First-principles data

At the HSE06 level, a (10-10) film of La2Ir (about 11 Å thick, with Lu for the outermost La) shows a calculated E_g of 0.00 eV.
At the HSE06 level, the (100) Pd₃Ti surface (#139) (slab thickness = 5.8 Å) shows a calculated E_g of 0.00 eV.
According to PET-MAD-S 1.6 (machine-learned potential), Mg4Cd4S4Te3Se (I4/mmm) has a Voigt–Reuss–Hill shear modulus of 32.11 GPa, an E_VRH of 82.51 GPa, a highest zone-center phonon frequency of the computed cell of 294.0 cm^-1, a ν_VRH of 0.285, a longitudinal wave velocity of the polycrystalline aggregate of 4.544 km s⁻¹ and a polycrystalline shear wave velocity of 2.492 km s⁻¹.
According to r2SCAN, a Cr dopant on a Fe site in AlFe₂Mn (#139) (1/16 substitution) (remark: doubtful: the moment doesn't fit the electron count, so bands are partly filled on this k-mesh) has a total magnetic moment per cell of 5.028 μ_B and a largest local spin magnetic moment μ_spin of 3.226 μ_B.
At the HSE06 level, the (001) Ti₆C₂O surface (#136) (slab thickness = 4.6 Å) shows a calculated E_g of 0.00 eV.
At the r2SCAN+SOC level, a Li dopant on a Mg site in AgMgBa (#62) (1/8 substitution) shows a DOS within ~0.4 eV of E_F of 0.654 states/eV per atom.
At the PET-OMAD-S+D3(BJ) (machine-learned potential) level, the (001) surface of Cu2ZrSSeTe (C2/m) (7.0 Å film) shows a surface energy γ of 0.80 J/m².
At the PBEsol level, Co₃MoTi₂Si₃ (#38) shows a mean atomic volume of 12.5 A^3/atom.